Computed values

Calculations on Mo3WSeS7 [Cm, monoclinic] with GFN1-xTB (tight binding) (remark: doubtful: it includes the strain energy of another functional's geometry) yield a mixing energy relative to Mo3WS8 and Mo3WSe8 in the Imm2 structure of -13.52 meV atom⁻¹.